With HSE06 ΔSCF on r2SCAN geometries, we obtain for a hydroxyl's O at interstitial H (charge +1) in amorphous In-Ga-Zn-O (In:Ga:Zn = 10:1:1) (remark: a learned potential made the glass; without the cell's charged background, about 0.2 eV higher per unit of positive charge; some sites aren't minima in HSE06; some sites include a lasting rearrangement of the glass) a mean O 1s binding energy of 15 sites minus that of all O atoms in the defect-free film of 1.60 eV, a ΔBE(O 1s) relative to the O mean in the defect-free film (min of 15 sites) of 0.79 eV, an O 1s core-level binding energy shift relative to the O average in the defect-free film (maximum over 15 sites) of 2.35 eV, a mean shift in O 1s core-electron binding energy (ΔCEBE) across the 4 sites whose first coordination shell is 2 In, measured from the O average in the defect-free film of 1.48 eV, a ΔBE(O 1s) vs. the defect-free film's O mean, avg. of the 4 sites bonded to 2 In + 1 Zn of 1.69 eV and a mean shift in O 1s core-electron binding energy (ΔCEBE) across the 7 sites whose first coordination shell is 3 In, measured from the O average in the defect-free film of 1.63 eV. Calculations on a C atom (in C4H14N3Ti; bonded to 3 H and N; one of 4 alike) of the adsorbed product of the step N-Ti(NMe2)3* + NH3 → N-Ti(NH2)(NMe2)2* + HNMe2 (earlier: Ti(NMe2)4 binds at N-H and loses NMe2 as HNMe2) on (0001) face of beta-Si<sub>3</sub>N<sub>4</sub> bearing 6.0 NH<sub>2</sub> and 6.0 NH species per square nanometre (surface coverage 0.67 nm⁻²) with r2SCAN ΔSCF on r2SCAN+rVV10 geometries (remark: not checked against measurements; the product may have lower forms) yield a C 1s core-level shift with respect to C bound to 3 H and N in gaseous Ti(NMe2)4 of -1.05 eV, an initial-state part of the C 1s shift (relative to C bonded to 3 H and N in gaseous Ti(NMe2)4) of -0.12 eV and a final-state (screening) part of the C 1s shift (relative to C bonded to 3 H and N in gaseous Ti(NMe2)4) of -0.93 eV. With ωB97M-V//r2SCAN+rVV10, we obtain for the reaction O-H* + HfCp(NMe2)3 → O-Hf(C5H5)(NMe2)2* + HNMe2 (HfCp(NMe2)3 = (cyclopentadienyl)tris(dimethylamido)hafnium) at a full inhibitor layer of butyl(dimethylamino)dimethylsilane (bound by SiMe2(nBu)(NMe2) + H* → SiC6H15* + C2H7N; 2.5 per nm²), less one molecule per cell, on amorphous HfO2 with 6.7 OH per nm² (1.19 nm² cell) (remark: not checked against measurements; one patch of a glass that a learned potential made) a transition-state energy relative to the separated reactants of -0.24 eV, a barrier height measured from the adsorbed state of 0.86 eV, a change in transition-state energy on inhibition, inhibited minus uninhibited, most favourable site on each surface of 1.57 eV, a reaction energy from the separated reactants to the adsorbed products of -1.16 eV and an E(separated products) − E(separated reactants) of -1.07 eV. Calculations on one triplet O2 molecule in amorphous SiO2 of ordinary density, built by bond switching (at one cell's bottleneck, in a ring of 7 Si and 7 O atoms, centred 2.46 Å from the nearest atom of the undisturbed glass, closest contact O to O 2.52 Å) with r2SCAN+rVV10 (remark: this method missed its lab check on average over such films; the glass is a bond-switching model; the search can miss sites where the gas takes an electron or reacts) yield a permeation activation energy E<sub>P</sub> (maximum along the most favorable pathway through the glass, measured from the free gas) of 0.40 eV and a change in the permeation barrier due to zero-point motion of 0.05 eV. With LAK on r2SCAN geometries, we obtain for an In atom (bonded to 5 O; 3.70 Å from the defect) at interstitial H (charge +1; as a hydroxyl; nearest metals Zn at 2.6 Å, Zn at 2.6 Å, In at 2.8 Å, In at 2.9 Å and Ga at 3.2 Å) in amorphous InGaZnO<sub>4</sub> with a low mass density of 5.24 g cm⁻³ (remark: such values missed their lab check, which had only other elements; a learned potential made the glass) a ¹¹⁵In quadrupolar coupling constant C_Q of 296 MHz. With scalar-relativistic LDA, we obtain for a pair of neutral Ar and Nb atoms in vacuum (lowest-energy electronic solution found, head-on encounter, energy as E<sub>CM</sub>) (remark: not checked against measurements) a minimum interatomic separation R<sub>min</sub> in a collision at 1000 eV of 0.552 Å and a minimum interatomic separation R<sub>min</sub> in a collision at 3000 eV of 0.3779 Å. Calculations on a pair of neutral N and In atoms in vacuum (most stable electronic state found, E = 0 for the dissociated atoms) with scalar-relativistic MP2 (remark: not checked against measurements) yield a pair interaction energy at an interatomic distance of 1.6 Å of 1.066 eV, a pair interaction energy at an interatomic distance of 1.8 Å of -0.614 eV and a pair interaction energy at an interatomic distance of 2 Å of -1.325 eV. With r2SCAN + a Boltzmann size-effect model, we obtain for Ca<sub>2</sub>Pd<sub>3</sub>Ge in R-3m ((0001)-oriented single crystal, current in the (0001) plane at 90° to [11-20], completely diffuse boundary scattering at the surfaces) (remark: not checked against measurements; its bulk resistivity comes from a calculation that missed its lab check) an electrical resistivity as a 5 nm thin film at 295 K of 40.8 micro-ohm cm, an electrical resistivity as a 10 nm thin film at 295 K of 30.1 micro-ohm cm and an electrical resistivity as a 20 nm thin film at 295 K of 24.0 micro-ohm cm.